DFT results

LaPt (Cmcm) | GGA-PBEsol | heat of formation -1.10 eV/atom; vs measured: formation enthalpy -199 kJ/mol (298 K, high temperature calorimetry)
BeAg2SiTe4 (I-42m) | HSE06 hybrid DFT | heat of formation -0.20 eV/atom
In6NP4As (R3), -1% biaxial strain in the (0001) plane | HSE06 hybrid DFT | theoretical E_gap 0.51 eV
ordered Zr0.5Ti0.5Si (Amm2) | rev-vdW-DF2 | heat of formation -0.82 eV/atom